Calculated properties

Fe2CoPd3 [P2/m] by optPBE-vdW => near-Fermi-level density of states (DOS, window half-width ≈ 0.2 eV) 0.929 states/eV per atom, spin polarization near the Fermi level -70.37 %, max. atomic spin moment ms 2.966 μB
Nb2ReS6 [Cm] by HSE06+D3(BJ) => near-Fermi-level density of states (DOS, window half-width ≈ 0.2 eV) 0.308 states/eV per atom
Ti3Cu [Pm-3m], +1% biaxial strain in the (110) plane, other dimensions held by rSCAN => near-Fermi-level density of states (DOS, window half-width ≈ 0.2 eV) 1.582 states/eV per atom, average Fermi velocity 1.645 10⁵ m/s
Ni2Se3 [R-3], -1% equibiaxial strain in (0001) by optB86b-vdW => near-Fermi-level density of states (DOS, window half-width ≈ 0.2 eV) 0.613 states/eV per atom
Zr2HfCu3 [P4/mmm] by HSEsol (remark: doubtful: the cells may be in different spin or electronic states, so their differences needn't come from the stated change) => near-Fermi-level density of states (DOS, window half-width ≈ 0.2 eV) 0.961 states/eV per atom
MnFe3C4 [Pmm2] by PBEsol => near-Fermi-level density of states (DOS, window half-width ≈ 0.2 eV) 0.595 states/eV per atom
InBAs2 [R3m] by BEEF-vdW => near-Fermi-level density of states (DOS, window half-width ≈ 0.2 eV) 0.082 states/eV per atom
Al4SnC2Se [P-6m2], in the unit cell of Sc4SnC2Se by MN15-L => near-Fermi-level density of states (DOS, window half-width ≈ 0.2 eV) 0.199 states/eV per atom
Sn2Si7C [R3m] by revTPSS => near-Fermi-level density of states (DOS, window half-width ≈ 0.2 eV) 0.113 states/eV per atom
SnV2S5Te [P3m1], in the unit cell of SnMo2S5Te by HSE06+D3(BJ) => near-Fermi-level density of states (DOS, window half-width ≈ 0.2 eV) 0.045 states/eV per atom, spin polarization near the Fermi level 72.89 %, max. atomic spin moment ms 1.349 μB
CuAuInSn2 [P3m1] by TM => near-Fermi-level density of states (DOS, window half-width ≈ 0.2 eV) 0.398 states/eV per atom
LaTiAl2O6 [P-3m1] by MS0 => near-Fermi-level density of states (DOS, window half-width ≈ 0.2 eV) 0.321 states/eV per atom, spin polarization near the Fermi level 100 %, max. atomic spin moment ms 0.921 μB